DFT results

ωB97M-V/C-PCM//B3LYP-D4 run on aqueous oxidation of the Si-Si bond of Si(OH)3-SiH3 (a cluster model of silicon) by H2O2 with F⁻, stepwise oxidation by 1 molar preassociated etchant with 3 added explicit waters (remark: this method missed its lab check; the change with temperature is unreliable) finished: log10 of the per-bond transition state theory rate in s⁻¹ at 80 °C with 1 M preformed etchant complex = 0.9
DLPNO-CCSD(T)/CBS//B3LYP-D4 plus ωB97M-V/SMD solvation run on F⁻-induced scission of the Ge-H bond of GeH(GeH₃)₂-H (a Ge model cluster) in water, no further explicit waters, etchant at 1 mol/L, direct path with no adduct (remark: this method missed its lab check; the change with temperature is unreliable; rough, as its top isn't a saddle; with so few waters the separated reactants lie too high, so the etchant seems too reactive; ωB97M-V's barriers for Ge and SiGe are far above those from measured etch rates) finished: log₁₀(k_TST/s⁻¹) per bond (80 °C, [etchant] = 1 M) = -5.8
r2SCAN-D4/SMD//B3LYP-D4 run on wet-etch step in which aqueous H₂O₂ breaks the Y-O bond of the Y₂O₃ cluster model YCl₂(H₂O)-OY(OH)₂(H₂O) while keeping its own O-O bond, 3 extra explicit H2O, [etchant] = 1 M, incoming ligand coordinates to the metal first (remark: this method missed its lab check; the change with temperature is unreliable; the metal has fewer neighbors than in many solids, so may react far more easily than its film; the metal may hold too few waters; ωB97M-V's barriers on metals are below measured ones; forms with a further bridge, which can be much lower, were left out) finished: log₁₀(k_TST/s⁻¹) per bond (80 °C, [etchant] = 1 M) = 7.2
PBE0-D3(BJ)/SMD//B3LYP-D4 run on Ga-P bond breaking by H2O in the water-solvated Ga(OH)₂(H₂O)-PH₂ cluster model of GaP, hydrolysis pathway, in pure water, 6 extra water molecules treated explicitly (remark: this method missed its lab check; the change with temperature is unreliable; the metal has fewer neighbors than in many solids, so may react far more easily than its film; the metal may hold too few waters; ωB97M-V's barriers on metals are below measured ones) finished: log10 of the per-bond transition state theory rate in s⁻¹ at 80 °C in pure H2O = 4.7, log10 of the per-bond transition state theory rate in s⁻¹ at 160 °C in pure H2O = 5.5
r2SCAN-D4/SMD//B3LYP-D4 run on Si–O bond-breaking reaction of water with Si(OSiH₃)₂F-OSiH₃ (a cluster mimicking SiO₂) promoted by H₂PO₄⁻(aq), plus 3 explicit H2O, etchant conc. 1 M, proceeding associatively (remark: this method missed its lab check; the change with temperature is unreliable) finished: log₁₀(k_TST/s⁻¹) per bond (80 °C, [etchant] = 1 M) = 3.6, log₁₀(k_TST/s⁻¹) per bond (160 °C, [etchant] = 1 M) = 3.4
LC-ωPBE-D3(BJ)/SMD//B3LYP-D4 run on the aqueous cleavage of the In-O bond of In(OH)2(H2O)-OGa(OH)2(H2O) (a cluster model of an oxide of In, Ga, Zn or Sn, such as IGZO or ITO) by H3PO4, 3 further explicit waters, etchant at 1 mol/L, a path on which the metal first binds the new group (remark: this method missed its lab check; the change with temperature is unreliable; the metal has fewer neighbors than in many solids, so may react far more easily than its film; the metal may hold too few waters; ωB97M-V's barriers on metals are below measured ones; forms with a further bridge, which can be much lower, were left out) finished: log₁₀(k_TST/s⁻¹) per bond (80 °C, [etchant] = 1 M) = 6.2, log₁₀(k_TST/s⁻¹) per bond (160 °C, [etchant] = 1 M) = 7.4
PBE0-D3(BJ)/SMD//B3LYP-D4 run on wet-etch step in which HCl in water breaks the Si-O bond of the SiO₂ cluster model Si(OH)F₂-OSiH₃, reactants plus 3 explicit H2O, preformed etchant complex conc. 1 M, associative mechanism (remark: this method missed its lab check; the change with temperature is unreliable) finished: log10 of the per-bond transition state theory rate in s⁻¹ at 80 °C with 1 M preformed etchant complex = -1.6
r2SCAN-D4/SMD//B3LYP-D4 run on aqueous Si-Ge scission with F⁻ as the etching species (Si(SiH₃)₂(OH)-GeH₃ cluster for SiGe), plus 3 explicit H2O, etchant conc. 1 M, proceeding associatively (remark: this method missed its lab check; the change with temperature is unreliable; rough, as its top isn't a saddle; a lower path may exist; ωB97M-V's barriers for Ge and SiGe are far above those from measured etch rates) finished: log₁₀(k_TST/s⁻¹) per bond (80 °C, [etchant] = 1 M) = 2.2